Computed values

Compound  Space group  System  Method  Remark  Result
Ba₂(BO₃)Br  P-3m1  substitutional Be impurity at the B site (Be_B), in the growth that favours it most  r²SCAN with HSE06 band edges  further charges may be stable  formation energy at the VBM for charge state +1 1.10 eV; formation energy at the VBM for charge state 0 0.99 eV; formation energy at the VBM for charge state -1 2.35 eV
CoBO3  R-3c  Sm on Co's site, in equilibrium with the phases into which the crystal would decompose  r²SCAN with HSE06 band edges  -  formation energy at the VBM for charge state 0 3.55 eV
LaTa3O9  P21/m  La vacancy, in the growth that favours it most  r²SCAN with HSE06 band edges  By its imaginary polar vibration the perfect crystal would distort at 0 K, and these numbers are for the undistorted form  formation energy at the VBM for charge state +3 4.59 eV; formation energy at the VBM for charge state +1 5.25 eV; formation energy at the VBM for charge state 0 5.97 eV; formation energy at the VBM for charge state -1 6.88 eV; formation energy at the VBM for charge state -2 7.62 eV; formation energy at the VBM for charge state -3 8.72 eV
Cu₂MgGeTe₄  I-42m  substitutional Li impurity at the Mg site (Li_Mg), in the growth that favours it most  r²SCAN+rVV10 with HSE06 band edges  -  formation energy at the VBM for charge state 0 0.38 eV; formation energy at the VBM for charge state -1 0.42 eV